| formula | symmetry | method | mean distance from Si to its 3 nearest neighbours [Å] |
|---|---|---|---|
| La2PtSi2Ge | Pmm2 | r²SCAN | 2.435 |
| La4Pt2SiGe5 | Fmm2 | r²SCAN | 2.430 |